Computed values

Ti₂AlN in P6₃/mmc, one Cl atom captured by the Al monovacancy by r2SCAN+rVV10 on rescaled r2SCAN geometries (remark: not checked against measurements) -> log10 of the vacancy concentration per host atom required to trap 50% of the Cl at 100 °C -52.5, log10 of the vacancy concentration per host atom required to trap 50% of the Cl at 400 °C -29.6, log10 of the vacancy concentration per host atom required to trap 50% of the Cl at 800 °C -19.0
WSi₂ in I4/mmm, one Cl atom captured by the W monovacancy by r2SCAN+rVV10 on rescaled r2SCAN geometries (remark: not checked against measurements) -> log10 of the vacancy concentration per host atom required to trap 50% of the Cl at 100 °C -84.0, log10 of the vacancy concentration per host atom required to trap 50% of the Cl at 400 °C -46.8, log10 of the vacancy concentration per host atom required to trap 50% of the Cl at 800 °C -29.6
IrO₂ in P4₂/mnm, one Cl atom captured by the O monovacancy by r²SCAN (remark: not checked against measurements) -> log10 of the vacancy concentration per host atom required to trap 50% of the Cl at 100 °C -89.9, log10 of the vacancy concentration per host atom required to trap 50% of the Cl at 400 °C -49.6, log10 of the vacancy concentration per host atom required to trap 50% of the Cl at 800 °C -30.9